DFT results

- Th<sub>2</sub>Pa<sub>2</sub>O<sub>9</sub> (thorium protactinium oxide) [P-3m1]: r2SCAN ΔE<sub>f</sub> -4.0 eV/atom
- KMg<sub>4</sub>P<sub>3</sub> (potassium magnesium phosphide) [Cmcm]: r2SCAN ΔE<sub>f</sub> -0.8 eV/atom
- Gd<sub>8</sub>V<sub>7</sub>O<sub>24</sub> (gadolinium vanadium oxide) [P-1]: r2SCAN+U ΔE<sub>f</sub> -3.2 eV/atom
- Cs1 In2 K1 Sb2 Te2 [P-1]: r2SCAN+rVV10 ΔE<sub>f</sub> -0.7 eV/atom